DFT results

Cs₃Th₂PuSe₆ (space group C2/m, No. 12) / HSE06 hybrid DFT / calculated electronic band gap 0.00 eV
SrPd₂P₄ (space group Fddd, No. 70) / r2SCAN meta-GGA / calculated electronic band gap 0.00 eV
CsPbBr₂Cl (space group Cmcm, No. 63) / HSE06 hybrid DFT / calculated electronic band gap 3.84 eV [expt.: CsPbBr2Cl (phase not stated): band gap = 2.57 eV (polycrystal)]
BaPt₂As₂ (space group C2/m, No. 12) / HSE06 hybrid DFT / calculated electronic band gap 0.05 eV
SrLaBr₅ (space group P2₁/m, No. 11) / r²SCAN+rVV10 / calculated electronic band gap 3.17 eV
CsRbAgCl₃ (space group P2₁/m, No. 11) / HSE06 hybrid DFT / calculated electronic band gap 4.26 eV
Rb₃Cd₂MnBr₉ (space group P-3m1, No. 164) / HSE06 hybrid DFT / calculated electronic band gap 2.09 eV
Al₃O₃(PO₄) (space group R3m, No. 160) / HSE06 hybrid DFT / calculated electronic band gap 7.41 eV
Pb₂NiPuO₈ (space group Cmmm, No. 65) / HSE06 hybrid DFT / calculated electronic band gap 2.53 eV
FeCo2Ni9 (space group P4/mmm) / HSE06 hybrid DFT / calculated electronic band gap 0.00 eV
SrSbF₅ (space group Pbcm, No. 57) / HSE06 hybrid DFT / calculated electronic band gap 6.19 eV
Sr5Ca2Sn3N2 (space group Cmmm) / HSE06 hybrid DFT / calculated electronic band gap 0.00 eV
Ag₂W₂O₇ (space group C2/m, No. 12) / r2SCAN meta-GGA / calculated electronic band gap 2.16 eV
K₆PuBr₈ (space group R-3, No. 148) / HSE06 hybrid DFT / calculated electronic band gap 1.51 eV
Cs₂Hg₃F₈ (space group C2/m, No. 12) / HSE06 hybrid DFT / calculated electronic band gap 3.80 eV
Ca2(SO4)2·H2O (space group P31) / HSE06 hybrid DFT / calculated electronic band gap 7.65 eV
Rb₂CuCdF₆ (space group P4/mmm, No. 123) / r2SCAN meta-GGA / calculated electronic band gap 0.62 eV
AcPaPt2Ge2 (space group P-3m1) / HSE06 hybrid DFT / calculated electronic band gap 0.00 eV
Bi₂PdIrO₈ (space group P2/m, No. 10) / HSE06 hybrid DFT / calculated electronic band gap 0.00 eV
SrNb2O4 (space group Pbcm) / HSE06 hybrid DFT / calculated electronic band gap 1.89 eV
V₄Co₅As₅ (space group I-4, No. 82) / HSE06 hybrid DFT / calculated electronic band gap 1.65 eV
CsK2ZnF6 (space group P21/c) / HSE06 hybrid DFT / calculated electronic band gap 1.01 eV
BiIn2Se4 (space group I4/m) / HSE06 hybrid DFT / calculated electronic band gap 1.53 eV
NaCu(SO4)2 (space group C2/m) / HSE06 hybrid DFT / calculated electronic band gap 1.74 eV